DFT results

Compound, Case, Method, Remark, Squared thickness-mode coupling factor k_t² [%]
wurtzite Al0.75Sc0.25N alloyed with B at 8.33% of the cation sites, "(0001) film, biaxial strain ε = +1%, one quasi-random cation arrangement in an Al32Sc12B4N48 cell", r2SCAN meta-GGA, the same calculation in r2SCAN+rVV10 missed its lab check, 19.1
wurtzite GaN with Mg on 4.17% of the cation sites and Hf on 4.17% of the cation sites, "stress-free, one quasi-random Ga44Mg2Hf2N48 cell", HSE06 hybrid DFT, not checked against measurements, 2.4
"lithium- and hafnium-codoped wurtzite GaN, with 12.5% and 25% of cation sites occupied, respectively", "stress-free, Ga30Hf12Li6N48 SQS supercell, one configuration", r2SCAN meta-GGA, not checked against measurements, 20.2
wurtzite GaN alloyed with In at 16.7% of the cation sites, "stress-free, Ga40In8N48 SQS supercell, one configuration", r2SCAN meta-GGA, not checked against measurements, 1.9
"zinc- and zirconium-codoped wurtzite AlN, with 8.33% and 8.33% of cation sites occupied, respectively", "(0001) film, biaxial strain ε = +2%, one quasi-random cation arrangement in an Al40Zn4Zr4N48 cell", DFT-LDA, the same calculation in r2SCAN+rVV10 missed its lab check, 17.3
wurtzite GaN with Ti on 12.5% of the cation sites and compensating vacancies on 4.17% of the cation sites, "stress-free, one quasi-random Ga40Ti6N48 cell", r²SCAN+rVV10, not checked against measurements, 2.9
wurtzite AlN with Mg on 8.33% of the cation sites and Ti on 8.33% of the cation sites, "(0001) film at +2% biaxial strain, one quasi-random Al40Mg4Ti4N48 cell", DFT-LDA, the same calculation in r2SCAN+rVV10 missed its lab check, 21.1
"wurtzite Al0.75Sc0.25N doped with Zr (6.25% of cation sites), charge-compensated by cation vacancies (2.08% of cation sites)", "stress-free, Al32Sc12Zr3N48 SQS supercell, one configuration", r2SCAN meta-GGA, the same calculation in r2SCAN+rVV10 missed its lab check, 19.2
wurtzite Ga0.75Sc0.25N alloyed with Y at 16.7% of the cation sites, "stress-free, Ga28Sc12Y8N48 SQS supercell, one configuration", HSE06 hybrid DFT, not checked against measurements, 16.6
"magnesium- and tantalum-codoped wurtzite GaN, with 25% and 12.5% of cation sites occupied, respectively", "stress-free, Ga30Mg12Ta6N48 SQS supercell, one configuration", DFT (PBEsol), not checked against measurements, 5.3
wurtzite AlN alloyed with Sc at 37.5% of the cation sites, "stress-free, Al30Sc18N48 SQS supercell, one configuration", r2SCAN meta-GGA, the same calculation in r2SCAN+rVV10 missed its lab check, 21.0
wurtzite GaN alloyed with Gd at 33.3% of the cation sites, "(0001) film, biaxial strain ε = 0%, one quasi-random cation arrangement in a Ga32Gd16N48 cell", DFT-LDA, not checked against measurements, 8.6
wurtzite GaN alloyed with Sc at 4.17% of the cation sites, "stress-free, Ga46Sc2N48 SQS supercell, one configuration", r²SCAN+rVV10, not checked against measurements, 2.0
wurtzite GaN with Sc on 25% of the cation sites, "(0001) film at +3% biaxial strain, one quasi-random Ga36Sc12N48 cell", r²SCAN+rVV10, not checked against measurements, 17.3
"zinc- and titanium-codoped wurtzite AlN, with 4.17% and 4.17% of cation sites occupied, respectively", "stress-free, Al44Zn2Ti2N48 SQS supercell, one configuration", r²SCAN+rVV10, this method missed its lab check, 7.0
"calcium- and silicon-codoped wurtzite AlN, with 16.7% and 16.7% of cation sites occupied, respectively", "(0001) film, biaxial strain ε = -1%, one quasi-random cation arrangement in an Al32Ca8Si8N48 cell", r²SCAN+rVV10, this method missed its lab check; functionals disagree widely, 2.2